First-principles data

| formula | symmetry | case | functional | remark | result |
|---|---|---|---|---|---|
| ZrW4O12 | I4/mmm | Ta substituting for W, 1 in 8 | HSE06 | - | density of states within about 0.4 eV of the Fermi energy 0.165 states/eV per atom |
| Pt6Cu5Sb | - | (001) film, about 12 Å thick (on the ordered crystal's own axes), with Ag for the outermost Cu | HSE06 | - | density of states within about 0.2 eV of the Fermi energy 0.301 states/eV per atom |
| C1 N2 Nb3 | P-62m | (10-10) face, film thickness 13.3 Å | PBEsol | - | density of states within about 0.2 eV of the Fermi energy 0.568 states/eV per atom |
| Bi1 Hf2 Pt9 | P4/mmm | neutral Pt vacancy (V_Pt) (site 2 of 4), relative to the pure elements, supercell of 24 atoms | MACE-MPA-0 (machine-learned potential) | - | ΔEf 1.98 eV |
| CoNiSi2 | P21 | (100) surface, 4.4 Å film | LDA | doubtful: it includes the strain energy of another functional's geometry | surface formation energy 1.89 J/m² |
| N4 Nb1 Ta2 Zr1 | P4mm | (110) face, film thickness 8.8 Å | r2SCAN | - | density of states within about 0.2 eV of the Fermi energy 0.356 states/eV per atom |
| B3 N2 P1 | I-4m2 | (100) face, film thickness 6.9 Å | r2SCAN | - | EA 4.40 eV |
| In2 Mg5 Sr1 | Immm | (010) face, film thickness 4.3 Å | HSEsol | doubtful | density of states within about 0.2 eV of the Fermi energy 0.507 states/eV per atom |
| Cu3 Rh3 S8 | R-3m | neutral Rh-on-Cu antisite defect (Rh_Cu) (4-fold site), cell size N_atoms = 28 | mBEEF | - | density of states within about 0.4 eV of the Fermi energy 0.527 states/eV per atom |
| Mg2CdZn2Se5 | R3m | - | PBEsol | - | ΔHf -0.85 eV/atom |
| Fe1 Mn1 Ni1 Pd1 | P3m1 | (11-20) face, film thickness 6.4 Å | r2SCAN | - | density of states within about 0.2 eV of the Fermi energy 0.761 states/eV per atom; spin polarisation in the vicinity of the Fermi level -57.66 %; largest local magnetic moment (spin contribution) 4.096 μB |
| HgZn7SeTe7 | Pm | Bi substituting for Te (site 3 of 7), 1 in 14 | r2SCAN | - | a-axis length 7.427 Å; b-axis length 4.319 Å; cell length c 14.31 Å; avg. dopant–NN distance (4 neighbors) 2.702 Å; volume change per atom 0.140 % |
| InAl4N2P3 | R3m | (11-20) surface, 5.5 Å film | r2SCAN | - | EA 4.36 eV |
| Fe6 Ga6 Y1 | Immm | neutral Ga vacancy (V_Ga) (site 3 of 3), cell size N_atoms = 26 | PBEsol | - | density of states within about 0.4 eV of the Fermi energy 0.655 states/eV per atom; spin polarisation in the vicinity of the Fermi level -27.87 %; total magnetization of the cell 21.45 μB; largest local magnetic moment (spin contribution) 1.972 μB |
| Br6 Cu1 Pd1 | C2/m | 2D form, 2L | HSE06+D3(BJ) | - | EA 5.71 eV |
| Cs2 F2 I4 Ru1 | I4/mmm | - | optB88-vdW | - | largest local magnetic moment (spin contribution) 1.491 μB |